1. Zn-Ta co-doped wurtzite GaN with 8.33% Zn and 4.17% Ta on the cation sites, stress-free, one quasi-random Ga42Zn4Ta2N48 cell: LDA (remark: not checked against measurements) thickness-mode electromechanical coupling coefficient kt² 2.1 %
2. Zn-Zr co-doped wurtzite GaN with 25% Zn and 25% Zr on the cation sites, stress-free, one quasi-random Ga24Zn12Zr12N48 cell: r2SCAN (remark: not checked against measurements) thickness-mode electromechanical coupling coefficient kt² 16.0 %
3. layer-ordered wurtzite AlN with all dopants in every second basal plane (Mg on 12.5% and Hf on 12.5% of all cation sites), stress-free, Al36Mg6Hf6N48 cell: LDA (remark: the same calculation in r2SCAN+rVV10 missed its lab check) thickness-mode electromechanical coupling coefficient kt² 12.1 %
4. wurtzite ZnO with Be on 8.33% of the cation sites, stress-free, one quasi-random Zn44Be4O48 cell: LDA (remark: not checked against measurements) thickness-mode electromechanical coupling coefficient kt² 6.9 %